isolated neutral H–Au atom pair, collision: head-on, energy: CM frame, electronic state: lowest found by scalar-relativistic ωB97M-V (remark: not checked against measurements) -> r_min(E = 1 eV) 1.102 angstrom, r_min(E = 3 eV) 1.040 angstrom, r_min(E = 10 eV) 0.911 angstrom, r_min(E = 30 eV) 0.744 angstrom, r_min(E = 100 eV) 0.545 angstrom, r_min(E = 300 eV) 0.3765 angstrom
gaseous pentamethoxotantalum (Ta(OMe)5), C atom (bonded to 3 H and O; one of 5 alike), molecule in vacuo by r2SCAN ΔSCF on r2SCAN+rVV10 geometries (remark: its lab check passed, but lacked some of these elements) -> vacuum-referenced C 1s core-level binding energy calibrated against one experimental peak 291.82 eV, C 1s binding energy shift relative to C bonded to 4 H in gas-phase CH4 0.98 eV, C 1s XPS shift due to initial-state effects, relative to C with 4 bonded H neighbors in CH4 vapor 1.63 eV, electronic relaxation part of the carbon 1s XPS shift, referenced to C attached to 4 H in CH4 vapour -0.65 eV
gas-phase dissociative ionization e⁻ + PdCp(allyl) → PdCp + allyl⁺ + 2 e⁻ by ωB97M-V//ωB97X-D3(BJ) (remark: not checked against measurements; far from the other functionals; a structure keeps a stray imaginary mode) -> reaction threshold energy from thermochemistry at 0 K 10.80 eV
cerium-doped Hf0.25Zr0.75O2 in the polar Pca2_1 phase, Ce on 6.25% of cation sites, unstressed, one Zr23Hf7Ce2O64 special quasi-random structure, single-domain, long axis labelled 1, positive 3 along the polarization relative to the fluorite parent phase by r2SCAN meta-GGA (remark: not checked against measurements) -> C44 85 GPa, C55 81 GPa, C66 117 GPa
amorphous gallium-zinc oxide (1:5 Ga:Zn), O atom (bonded to 2 Ga and 1 Zn; 2.90 Å from the defect) at an O vacancy holding one H (charge +1; as H on metal; the missing O was bonded to 2 Ga and 1 Zn; nearest metals Ga at 1.7 Å, Zn at 1.8 Å, Ga at 3.0 Å, Zn at 3.5 Å and Zn at 3.5 Å) by LAK on r2SCAN geometries (remark: such values missed their lab check; a learned potential made the glass; includes a lasting rearrangement of the glass) -> ¹⁷O quadrupolar coupling constant C_Q 4.58 MHz
Mo(CH2CHCH2)Cp(CO)2 adsorbed on Mo(110) precovered with 1.7 (Cp) per nm², 1.75 nm² surface supercell by r2SCAN+rVV10//rev-vdW-DF2 (remark: the same calculation in rev-vdW-DF2 missed its lab check on clean surfaces; an adsorbed state may be short-lived; it may split as it lands) -> coverage-induced change in adsorption energy from the clean surface (positive if weaker) 0.05 eV
gaseous FeBr2⁺, sextet, cation of: iron dibromide by B2GP-PLYP-D3(BJ)//ωB97X-D3(BJ) (remark: the quartet is spin-contaminated, so the true gap may differ much) -> E_elec(S = 3/2) − E_elec(S = 5/2) 0.72 eV
the Σ51 (117)[1-10] symmetric tilt grain boundary in rock-salt TiC by r2SCAN + Landauer transport (remark: this method missed its lab check on pure metals' clean boundaries) -> specific resistance 12.0 fΩ m², mean electron reflectance 78.7 %, specific Landauer conductance (per unit area) 0.06583 ×10¹⁵ S/m²
amorphous indium-zinc oxide (1:1 In:Zn), O atom (bonded to 2 In and 2 Zn; 3.21 Å from the defect) at an O vacancy holding one H (charge -1; as H on metal; the missing O was bonded to 3 In and 1 Zn; nearest metals In at 1.7 Å, In at 2.3 Å, In at 2.5 Å, In at 2.5 Å and Zn at 3.5 Å) by r2SCAN meta-GGA (remark: not checked against measurements; a learned potential made the glass; it may ionize in a larger cell; metals trap two of the electrons, and in HSE06 such forms are almost never as stable as charge +1; without the cell's charged background, about 0.2 eV higher per unit of positive charge; with the core hole its sign may differ) -> O 1s BE shift (initial state only) vs. mean O BE of the defect-free film 0.62 eV, O 1s binding energy shift in the initial-state approximation, relative to the same atom without the defect 0.14 eV
sapphire (aluminum(III) oxide), H_i–F_O, charge 0, C1 symmetry, local vibrational mode: the 2nd highest of 3 by r2SCAN meta-GGA -> deuterium isotopic shift Δν in the harmonic approximation (D substituted for the defect H) -364.7 cm^-1, ratio of harmonic wavenumbers before and after replacing the H atom in the defect with deuterium 1.361
wurtzite zinc monoxide, Cu_i defect, +1 charge state, 1 × 10²⁰ defects per cm³, excluding phonon scattering by free carriers by HSE06 (partly with r2SCAN force constants) + T-matrix and Boltzmann transport (remark: the same calculation in r2SCAN missed its lab check on dopants that give free carriers; the defect's scattering is probably a little low) -> mean phonon-defect scattering rate τ⁻¹ at a frequency of 1.5 THz 4.4 ns⁻¹, mean phonon-defect scattering rate τ⁻¹ at a frequency of 2 THz 69 ns⁻¹, mean phonon-defect scattering rate τ⁻¹ at a frequency of 3 THz 75 ns⁻¹, mean phonon-defect scattering rate τ⁻¹ at a frequency of 4 THz 68 ns⁻¹
m-Hf0.5Zr0.5O2 (011) slab in vacuum (P21/c, 8 cation layers), Hf and Zr alternating from plane to plane, clean and uncapped by r2SCAN+rVV10 (remark: not checked against measurements) -> layer-averaged cation Bader charge (cation layer 1 from the surface, mean of top and bottom) 2.59 e, layer-averaged cation Bader charge (cation layer 2 from the surface, mean of top and bottom) 2.65 e, layer-averaged cation Bader charge (cation layer 3 from the surface, mean of top and bottom) 2.66 e, layer-averaged cation Bader charge (cation layer 4 from the surface, mean of top and bottom) 2.66 e